Calculated properties

With r²SCAN, we obtain for a Ga atom (neighbours O at 1.83, 1.83 and 1.85 Å; H at 1.69 Å; nearest metal Zn at 3.02 Å; 1.69 Å from the defect) at an O vacancy holding one H (charge 0; as H on metal; the missing O was bonded to 1 Ga and 3 Zn; nearest metals Zn at 1.8 Å, Ga at 1.9 Å, Zn at 2.2 Å, Zn at 2.7 Å and Zn at 3.5 Å) in amorphous In-Ga-Zn oxide (In:Ga:Zn = 1:3:6) (remark: not checked against measurements; a learned potential made the glass; it may ionize in a larger cell; this method's Ga and In couplings were 30 to 70% too small in two measured radicals; the isotropic part lacks core polarization; this form is never the stable one in HSE06) an isotropic ⁶⁹Ga hyperfine coupling of 278 MHz, a principal ⁶⁹Ga hyperfine value (smallest in size) of 261 MHz, a principal ⁶⁹Ga hyperfine value (middle in size) of 262 MHz and a principal ⁶⁹Ga hyperfine value (largest in size) of 312 MHz.